Simulation summary

In3AlScYTe6 in C2, No. 5, ordered, space group C2, 53% unlike pairs by BEEF-vdW (remark: doubtful: it includes the strain energy of another functional's geometry) => relative energy vs. the C2 ordering with 40% heteroatomic pairs 61.65 meV/atom